B2NAs (P-3m1) / LDA / density of states within about 0.2 eV of the Fermi level: 0.100 states/eV per atom
HfTiGeSi3 (C2), (001) plane strained biaxially by +2.4%, remaining dimensions unchanged / PBE / density of states within about 0.2 eV of the Fermi level: 0.358 states/eV per atom / mean in-plane stress, positive in tension: 6.367 GPa